First-principles data

The band of the bend of SiH bonded to three Si (4 modes per cell) at the reacting site before the step Si2H5* → SiH* + SiH4(g) (at two bonded surface atoms (Si-Si2H5 and Si-H)) on otherwise H-covered Si(110) (1.3 nm² cell) was studied in r²SCAN+rVV10, where its lowest harmonic normal-mode frequency within the band equals 609 cm-1 and its maximum harmonic wavenumber among the band's modes equals 640 cm-1.